First-principles data

Compound	Symmetry	Case	Theory	Result
Mg2ZnS2Se(110) surface	No. 36	12.0 Å film	PET-MAD-S 1.6 (machine-learned potential)	surface energy γ 0.50 J/m2
Ti5Ga2Sn	No. 69	Al(Sn) defect, 1 in 4	LDA	electronic DOS in a window of about ±0.4 eV centered on the Fermi energy 1.276 states/eV per atom
La6In2O	Fm-3m	-	r2SCAN	lattice constant a 10.26 Å
Ca4PtAu(101) surface	No. 123	8.1 Å film	r2SCAN	mean nearest-neighbor separation 2.981 Å; slab thickness between the outermost nuclei 6.336 Å; shortest interatomic contact 2.924 Å